{"compound": "LaNiAs2", "space_group": "P4/nmm", "system": "(100) surface, 5.9 Å film", "method": "r²SCAN", "calculated bandgap energy [eV]": 0.00}
{"compound": "magnesium zinc cadmium selenide Mg3Zn2Cd4Se9", "space_group": "Cm, No. 8", "method": "PET-MAD-S 1.6 (machine-learned potential)", "aggregate shear-wave velocity V_S [km/s]": 1.989, "θ_D from the mean sound velocity [K]": 222.9}